Computed values

DFT (LDA) predicts that MgCd3STe3 in P3m1 has a formation enthalpy of -0.6 eV atom⁻¹.
RPA@r2SCAN predicts that the lead mercury selenide PbHgSe2 in R3m has a formation enthalpy of -0.2 eV atom⁻¹.